Calculated properties

An O atom (bonded to 3 Ga; 2.49 Å from the defect) at interstitial H (charge -1; as a hydroxyl; nearest metals Ga at 2.3 Å, Ga at 2.5 Å, Ga at 2.7 Å, Ga at 2.8 Å and Ga at 3.0 Å) in glassy Ga2O3 was studied in HSE06 on r2SCAN geometries (remark: such values missed their lab check; a learned potential made the glass; metals trap two of the electrons; includes a lasting rearrangement of the glass), where its electric quadrupole coupling constant C_Q of the O-17 nucleus equals 4.30 MHz. the gas-phase dissociation Sc(SMe)3⁻ → Sc(SMe)2⁻ (rearranged) + SMe was studied in ωB97M-V//ωB97X-D3(BJ) (remark: not checked against measurements; spin-contaminated), where its ΔE_diss(0 K) equals 3.97 eV. Within DFT-PBEsol, diffusion of Ti along the boundary of a Σ7 (321)[-111] symmetric tilt bicrystal of fcc Al (remark: the same calculation in r2SCAN missed its lab check) is found to have an Em of the Ti interstitial/interstitialcy along [-111] of 1.17 eV and an Em of the Ti interstitial/interstitialcy along [1-45] of 1.17 eV. The vacancy-indium pair (VCd–InCd) in cadmium(II) telluride (CdTe) (net charge -1 e) was studied in DFT-r2SCAN (remark: such values missed their lab check, which had only other elements), where its Te 3d XPS binding energy shift from the pristine host (initial-state approximation, one atom 4.9 Å away from the defect center) equals 0.16 eV, its Cd 3d XPS binding energy shift from the pristine host (initial-state approximation, one atom 5.1 Å away from the defect center) equals -0.40 eV, its initial-state contribution to the Cd 3d XPS binding-energy shift from the pristine crystal, averaged over 4 atoms 6.0 Å from the defect centre equals -0.42 eV and its Cd 3d XPS binding energy shift from the pristine host (initial-state approximation, one atom 6.8 Å away from the defect center) equals -0.43 eV. Within HSE06 on r2SCAN geometries, an O atom (bonded to 3 Ga; 2.82 Å from the defect) at interstitial H (charge -1; as a hydroxyl; nearest metals Ga at 2.3 Å, Zn at 2.4 Å, Zn at 2.6 Å, Zn at 2.7 Å and Zn at 2.9 Å) in amorphous GaZnO_x (Ga/Zn = 1/1) (remark: such values missed their lab check; a learned potential made the glass; metals trap two of the electrons) is found to have an electric quadrupole coupling constant C_Q of the O-17 nucleus of 6.28 MHz. An O atom (bonded to 2 In, 1 Ga and 1 Zn; 2.84 Å from the defect) at an O vacancy holding one H (charge -1; as H on metal; the missing O was bonded to 3 In; nearest metals In at 2.1 Å, In at 2.6 Å, In at 2.6 Å, Ga at 2.6 Å and Ga at 3.1 Å) in amorphous In-Ga-Zn oxide (In:Ga:Zn = 2:1:3) was studied in LAK on r2SCAN geometries (remark: such values missed their lab check; a learned potential made the glass; the structure isn't a minimum in HSE06; it may ionize in a larger cell; metals trap two of the electrons, and in HSE06 such forms are almost never as stable as charge +1; the sign means little, as η is near 1), where its electric quadrupole coupling constant C_Q of the O-17 nucleus equals 1.26 MHz. Within DFT-HSE06, the nitrogen-magnesium pair (NC–MgC) in cubic carbon (C) (space group Fd-3m, no. 227) (charge 0, spin 1/2, about Cs symmetry, nucleus: C with 4 C at 1.52 to 1.55 Å, 2.29 Å from the atom with the most spin) is found to have a carbon-13 contact hyperfine coupling of 31.3 MHz, an anisotropic ¹³C HFC A_aniso (A∥ = A_iso + 2A_aniso) of 5.40 MHz, a spin-up minus spin-down electron count in the atom's Voronoi cell of 0.040 electrons, a l = 0 projected spin population in the atom's PAW sphere of 0.005 electrons and a l = 1 component of the spin population in the atom's PAW sphere of 0.026 electrons. the reaction Ir(C2H4)2(acac)* → Ir(C2H4)2* + acac* on Ir(211) precovered with 1.6 acac per nm² (1.82 nm² cell, acac: acetylacetonate) was studied in rev-vdW-DF2 (remark: the layer has a lower arrangement that the search missed; the layer rearranges into a higher form than its reference, and a lower one may exist; the search may have missed a lower arrangement of the layer; DFT didn't follow the whole path), where its dTS(Ir-O), breaking bond equals 2.25 angstrom, its imaginary frequency of the transition state (magnitude, rigid slab) equals 78 1/cm, its net atomic Bader charges summed over the adsorbate in the transition state equals -0.17 e and its ZPVE correction to the forward barrier height equals -0.04 eV. Within LAK on r2SCAN geometries, bulk BAs (F-43m) in which Ge substitutes for 6.25% of the As (N_Ge = 2.3×10²¹ cm⁻³) (periodic neutral impurities, r2SCAN lattice of the undoped host, spin-orbit coupling neglected) (remark: not checked against measurements) is found to have a carrier group velocity at the Fermi surface divided by that of the pristine host band, corrected for the array's zone folding of 0.98, an unfolded spectral weight at the Fermi wave vector kF of 85 %, a fraction of the band's weight on germanium at the Fermi surface of 9.3 % and a percentage contribution of the replaced atom to the undoped band at the Fermi level of 3.4 %. Within DFT-r2SCAN, B at a vacancy trap on the Zr sublattice of orthorhombic zirconium disilicide (ZrSi2) (space group Cmcm, no. 63) (B coordinated by 3 Si and 1 Zr, host Si displaced from the lattice sites) is found to have a lowest of the three local vibrational mode energies of B (host atoms fixed) of 44 meV, an energy quantum of the second-highest of the three localised boron vibrations with the host held fixed of 54 meV and a highest of the three localised-mode energies of boron (frozen host) of 76 meV. The reaction O-InMe2* + H2O2 → O-InMe(OMe)* + H2O (oxidant's insertion; following O-H* + InMe3 → O-InMe2* + CH4; the grafted In is bonded to one O and one OH of the surface) on hydroxylated bixbyite In2O3(111), with 3.4 bridging OH per nm² (1.78 nm² cell) was studied in HSE06-D3(BJ)//r2SCAN+rVV10 (remark: not checked against measurements; other bonds change too), where its E_rxn (separated products vs. separated reactants) equals -2.84 eV, its ΔE_rxn from the separated reactants to the adsorbed products, prior to desorption equals -3.66 eV and its E_des of the gaseous product equals 0.82 eV. Within ωB97M-V/SMD//B3LYP-D4, TS2 for the aqueous ClO⁻ oxidation of the Si-Si bond in the SiH2F-SiH3 silicon cluster (3 further explicit waters, etchant at 1 mol/L, multistep oxidation; at this point: Si-O forms, Si-Si breaks and O-Cl breaks) is found to have a Wiberg bond order between the central Si and the leaving Si of 0.72, an IAO partial charge of the central Si of 1.01 e and a q_IAO(leaving Si) of 0.35 e. Within DFT-HSE06, Ti on Hf's site next to interstitial N in monoclinic HfO2 (space group P21/c) (net spin 0 μB at charge +3 and 1 μB at charge +2, in a metastable form at charge +3) is found to have a trap level Et − Ev (2+/3+) of 1.29 eV and a trap depth Ec − Et (2+/3+) of 4.43 eV. The reaction SiH4(g) + Cl* → SiH3* + HCl(g) (exchange with a surface group; the two bonds swap partners) at a surface Ge atom on Cl-covered Ge(110) (1.36 nm² cell) was studied in ωB97M-V//r2SCAN+rVV10 with a CCSD(T) cluster correction (remark: not checked against measurements; includes the strain of a crowded layer), where its energy of adsorption before reaction, with negative values for bound states equals -0.20 eV and its E_rxn (separated products vs. separated reactants) equals -0.04 eV. Lanthanum on the molybdenum site (LaMo) in tetragonal moly disilicide (MoSi2) (space group I4/mmm, no. 139) (chemical potentials bounded by the elemental phases or spontaneous vacancy formation, competing compounds not considered) was studied in optB86b-vdW on r2SCAN geometries (remark: not checked against measurements; may not be converged with the cell's size), where its solution energy of La under Mo-rich conditions, relative to bulk La equals 6.27 eV and its solution energy of La under Si-rich conditions, relative to bulk La equals 4.89 eV. Within r2SCAN with semicore states, an In atom (bonded to 5 O at 2.03 to 2.36 Å) in amorphous InZnO_x (In/Zn = 5/1) (quenched structure 5, no defects) (remark: such values missed their lab check, which had only other elements; a learned potential made the glass) is found to have a ¹¹⁵In C_Q of -232 MHz. Within RPBE//rev-vdW-DF2, Rh(hfac)(CO)2 adsorbed on Rh(211) precovered with 10.1 H per nm² (1.78 nm² cell, hfac: hexafluoroacetylacetonate) (remark: the same calculation in rev-vdW-DF2 missed its lab check on clean surfaces; it binds differently on the clean surface) is found to have a change in adsorption energy relative to the clean surface (positive = weaker binding) of 1.58 eV. Within DFT-r2SCAN, Mg substituting for W at the (211) twin boundary in C11b WSi2 (substituting for W 1.6 Å from the boundary plane, one solute atom per 0.85 nm²) (remark: not checked against measurements) is found to have an impurity segregation energy with respect to a substitutional lattice site in bulk WSi2 (negative if bound) of -1.13 eV. The cadmium-aluminum pair (CdGa–AlGa) in gallium(III) nitride (GaN) (charge 0, spin 1/2, about Cs symmetry, nucleus: Ga with 4 N at 1.92 to 1.96 Å, 5.16 Å from the atom with the most spin, mean of 2 alike) was studied in PBEsol on HSE06 geometries (remark: the isotropic part lacks core polarization), where its A_iso(⁶⁹Ga) equals -11.2 MHz and its dipolar hyperfine coupling T(⁶⁹Ga) (A∥ = A_iso + 2T) equals 2.67 MHz. zinc and hafnium co-doped GaN, hexagonal BN-like polymorph with planarity enforced, 8.33% and 8.33% of cation sites respectively (+2% biaxial strain relative to the wurtzite phase's (0001) plane, one Ga40Zn4Hf4N48 SQS cell) was studied in DFT (LDA) (remark: not checked against measurements), where its energy difference from the wurtzite film, E − E_film(wurtzite) equals 356.3 meV per formula unit. An O atom (bonded to 1 In and 2 Ga; 2.76 Å from the defect) at interstitial H (charge -1; as H on metal; nearest metals Ga at 1.7 Å, In at 1.9 Å, Ga at 3.0 Å, Ga at 3.3 Å and In at 3.3 Å) in amorphous InGaO_x (In/Ga = 1/2) was studied in HSE06 on r2SCAN geometries (remark: such values missed their lab check; a learned potential made the glass; usually not the lowest form at this charge), where its electric quadrupole coupling constant C_Q of the O-17 nucleus equals 5.14 MHz. An F atom (in FN; bonded to N) of reacted NF3 (split into FN (on Cu) and 2 × F (on Cu)) on Cu(100) (clean surface) (areal coverage of 0.99 per square nanometer) was studied in r2SCAN ΔSCF on r2SCAN+rVV10 geometries (remark: not checked against measurements; other products may be lower), where its F 1s binding energy shift relative to F bonded to N in gas-phase NF3 (work function of the adsorbate-free surface added) equals -6.59 eV, its F 1s BE shift, initial-state part (adsorbate-free surface WF added, reference: F bonded to N in gas-phase NF3) equals -2.43 eV and its electronic relaxation part of the work-function-corrected fluorine 1s XPS shift vs. F attached to N in NF3 vapour (Φ of the adsorbate-free surface added) equals -4.16 eV. V_O near the SiO2/4H-SiC interface, polar (0001) and (000-1) faces (2.6 Å deep in amorphous SiO2 measured from interface 1, SiO2 on the (0001) Si face of 4H-SiC) was studied in TASK (remark: one site in one model; shallow levels aren't counted), where its stable charge state at the VBM of 4H-SiC equals 2 e and its equilibrium charge state at EF = EC in 4H-SiC equals 0.00 e. The reaction O-Ni(iPr-amd)* + H2 → O-NiH* + HiPr-amd (co-reactant's ligand exchange; following O-H* + Ni(iPr-amd)2 → O-Ni(iPr-amd)* + HiPr-amd; the grafted Ni is bonded to one O and one OH of the surface; iPr-amd = N,N'-diisopropylacetamidinato) on α-cristobalite SiO2(101) surface with a single-silanol density of 4.9 nm⁻² (surface cell area 1.63 nm²) was studied in RPBE//r2SCAN+rVV10 (remark: not checked against measurements; the reference surface isn't in its lowest form; the reference surface relaxed to a lower form), where its E_rxn (separated products vs. separated reactants) equals 0.48 eV, its ΔE_rxn from the separated reactants to the adsorbed products, prior to desorption equals -0.54 eV and its E_des of the gaseous product equals 1.02 eV. Within DFT (LDA), AlN in the NaCl (B1) structure containing 25% magnesium and 25% zirconium on the metal sites (cell and ions relaxed to zero stress, single Al24Mg12Zr12N48 SQS cell) (remark: the same calculation in r2SCAN+rVV10 missed its lab check) is found to have a ΔE relative to wurtzite of -161.5 meV per formula unit. Vacancy-mediated cobalt diffusion in cubic OsAl (space group Pm-3m, no. 221) (substitutional on the Os site, paired with V_Os) was studied in PBEsol on r2SCAN geometries (remark: not checked against measurements), where its impurity–vacancy binding energy (positive if attractive) equals 0.06 eV. Within PBEsol on rescaled r2SCAN geometries, a free-standing 1.85 nm thick (111) film of TiAl (space group P4/mmm) (indices of the four-atom cell, 8 atomic layers) (remark: not checked against measurements) is found to have a per-atom excess energy E_exc vs. bulk (0 K) of 0.203 eV atom⁻¹ and an excess energy normalized by the nominal surface area at 0 K of 1.89 J m⁻². An In atom (in C2H6In; bonded to 2 C, and to 2 O of the surface) of the adsorbed product of the step O-H* + InMe3 → O-InMe2* + CH4 on OH-terminated amorphous Al2O3 (7.2 OH nm⁻²) (areal coverage of 0.90 per square nanometer) was studied in r2SCAN on r2SCAN+rVV10 geometries (remark: one small patch, and a learned potential made the glass; the surface is metastable, as it has a lower form; the product may have lower forms), where its atoms-in-molecules (AIM) charge on In in the ground state equals 1.40 e, its final-state partial charge on In from Bader analysis, including the charge of the core hole equals 1.80 e and its Bader electrons gained by the adsorbate upon core-hole creation (overestimates the charge transfer) equals 0.22. chlorine-doped GeO2 in the rutile (P42/mnm) structure (Cl on 2.08% of O sites, 1.5×10²¹ Cl atoms per cm³) (periodic neutral impurities, r2SCAN lattice of the undoped host, spin-orbit coupling neglected) was studied in LAK on r2SCAN geometries (remark: not checked against measurements), where its shift of the valence band maximum on doping, referenced to the host atomic cores equals -0.024 eV, its Bloch spectral weight of the VB edge equals 96 %, its Cl character of the VBM equals 1.7 %, its CBM energy of the doped crystal relative to the pristine CBM, after alignment at the host cores equals -0.027 eV, its remaining spectral weight at the bottom of the conduction band equals 98 % and its Cl contribution to the conduction band minimum equals 1.3 %. Chromium on the tin site (CrSn) in rutile stannic oxide (space group P4_2/mnm, no. 136) (defect conc. 1E20/cm³, zero charge, 2 unpaired e⁻, directional avg.) was studied in PBEsol (partly with r2SCAN force constants) + T-matrix and Boltzmann transport (remark: the same calculation in r2SCAN missed its lab check; leaves out scattering by the defect's spin or reorientation; sensitive to a small gap between the defect's levels), where its phonon heat conductivity at a temperature of 200 K equals 48.9 W m-1 K-1, its phonon heat conductivity at a temperature of 400 K equals 23.6 W m-1 K-1 and its phonon heat conductivity at a temperature of 600 K equals 15.5 W m-1 K-1. Within DFT-PBEsol, perovskite KTaO3:Nb (2 Nb_Ta per 8 f.u.) (single SQS supercell, relaxed to zero stress, Cm symmetry, pseudocubic lattice with a ≤ b ≤ c, monodomain at 0 K, strain clamped) (remark: the same calculation in r2SCAN+rVV10 missed its lab check; functionals disagree over twofold along one direction; functionals disagree on how polar it is; the cell is polar, so this may be a frozen ferroelectric's response; the soft mode is very sensitive to the pseudopotentials) is found to have a mean static relative permittivity of 208, a static dielectric constant ε0 in the a direction of 233, a static dielectric tensor component εbb of 233 and a total (ionic + electronic) dielectric constant in the c direction of 158. Within optB86b-vdW on r2SCAN geometries, dissolved La in Mo2C (space group Pbcn) (rich limits set by the pure elements or spontaneous vacancies, ignoring other compounds) (remark: the same calculation in r2SCAN missed its lab check) is found to have an equilibrium Ea for Mo-vacancy-assisted diffusion from the ground-state site, Mo-rich of 4.62 eV and an equilibrium Ea for Mo-vacancy-assisted diffusion from the ground-state site, C-rich of 4.34 eV.